First-principles data

According to LAK on r2SCAN geometries, an O atom (bonded to 2 In, 1 Ga and 1 Zn; 3.02 Å from the defect) at an O vacancy holding one H (charge -1; as H on metal; the missing O was bonded to 1 Ga and 3 Zn; nearest metals Zn at 1.8 Å, Zn at 1.9 Å, Zn at 2.0 Å, Ga at 3.0 Å and In at 3.3 Å) in amorphous InGaZnO<sub>4</sub> (a-InGaZnO<sub>4</sub>) (remark: such values missed their lab check; a learned potential made the glass; it may ionize in a larger cell; metals trap two of the electrons, and in HSE06 such forms are almost never as stable as charge +1) has a NQCC C_Q for ¹⁷O of -1.62 MHz.